We ran PBEsol+D3 on a (11-20) slab of BaCu2Se2 (space group P-3m1, #164) (8.3 Å slab) (remark: doubtful: it includes the strain energy of another functional's geometry) and found that its specific surface energy is 0.50 J m-2.
We ran DFT-PBEsol on a (1 1 0) slab of Sc4PdIn3 (space group P4/mmm, #123) (7.0 Å slab) and found that its specific surface energy is 1.21 J m-2.
When a (1 1 0) slab of Zr4RuRh (space group P4/mmm, #123) (4.6 Å slab) is calculated with DFT-HSE06 (remark: doubtful: it includes the strain energy of another functional's geometry), the specific surface energy is 1.78 J m-2.
We ran DFT-PBEsol on the (110) surface of In2GaAs3 (space group C2221) (17.0 Å film) and found that its specific surface energy is 0.81 J m-2.
We ran r2SCAN+rVV10 on the (010) surface of FeCo5Al6 (space group Cmmm) (18.0 Å film) and found that its specific surface energy is 2.88 J m-2.
We ran DFT-r2SCAN on the (100) surface of BaRuPF (space group P4/nmm) (10.2 Å film) and found that its specific surface energy is 1.12 J m-2.
We ran DFT-HSE06 on a (0 1 0) slab of InGeTe3 (space group P2_1/m, #11) (4.2 Å slab) (remark: doubtful: it includes the strain energy of another functional's geometry) and found that its specific surface energy is 0.15 J m-2.
We ran PET-OMat-S (machine-learned potential) on a (0 1 0) slab of Y6RuRh5 (space group Cmmm, #65) (14.3 Å slab) and found that its specific surface energy is 1.22 J m-2.